Calculated properties

HfSi5N8 (#6) by GFN1-xTB (tight binding) -> lowest optical phonon at the zone centre (negative if imaginary) 51.58 cm⁻¹
Al2GaInO6 (#8) by HSE06@PBE -> calculated band gap 4.49 eV
InBN2 (P-6m2) by rev-vdW-DF2 -> density 4.187 g/cm³, mean distance to the nearest neighbour 1.869 Å, lattice constant a 3.238 Å, lattice constant c 6.712 Å, mean distance from the In site to its 3 nearest neighbours 1.869 Å
Ga2AlPAs2 (Imm2), +0.5% biaxial strain in the (001) plane by RPBE -> mean electron effective mass 0.07 electron masses
HgZnCd4Te6 (#6), +1.5% uniaxial strain parallel to [010] by PBEsol -> mean electron effective mass 0.04 electron masses
MnFeNi6 (P4/mmm) by PBE -> lattice constant a 3.559 Å, lattice constant c 7.108 Å, density 8.538 g/cm³, mean distance to the nearest neighbour 2.499 Å, shortest distance from Ni to its first shell of neighbours 2.493 Å, longest distance from Ni to its first shell of neighbours 2.536 Å
PtS2 (#164) by PBE+D3(BJ) -> lowest optical phonon at the zone centre (negative if imaginary) 291.7 cm⁻¹
MoWTaP3 (#156), uniaxially strained by +4.5% along [0001], zero transverse strain by revPBE (remark: doubtful: the k-mesh, or the interpolation on it, may be too coarse) -> density of states within about 0.2 eV of the Fermi level 0.446 states/eV per atom
Al5P4As (#44) by SevenNet-l3i5 (machine-learned potential) -> formation energy -0.62 eV per atom
Sn2GeSi (#12) by PBE -> shortest distance from Sn to its first shell of neighbours 2.641 Å, longest distance from Sn to its first shell of neighbours 2.851 Å
GeSSe, atomically thin sheet by PBE -> mean in-plane Young's modulus of the sheet 63.48 N/m
Ge3Si (#187), +1% uniaxial strain parallel to [0001] by GFN1-xTB (tight binding) -> volume 23.9 Å³ per atom
NbCu4Li3O8 (#12) by PBEsol -> net magnetic moment 0.13 μB per atom
Sn3Hg3Ni4 (#10) by PET-OMat-S (machine-learned potential) -> volume 18.3 Å³ per atom
antiperovskite AlLa3C by PET-OMat-S (machine-learned potential) -> longitudinal speed of sound in a polycrystal 4.295 km/s, transverse speed of sound in a polycrystal 2.541 km/s, elastic Debye temperature 275.6 K
Si5GeN8 (#6), +3% biaxial strain parallel to (001), zero out-of-plane strain by GFN1-xTB (tight binding) -> mean electron effective mass 0.97 electron masses